First-principles data

* AsSe2 in R-3m: HSE06+D3(BJ) density of states within about 0.2 eV of the Fermi level 0.395 states/eV per atom
* TiBi2AlO6 in R3: MACE-MPA-0 (machine-learned potential) elastic constant C44 40.05 GPa, Poisson's ratio (Hill average) 0.334, longitudinal speed of sound in a polycrystal 4.590 km/s, transverse speed of sound in a polycrystal 2.292 km/s, elastic Debye temperature 333.9 K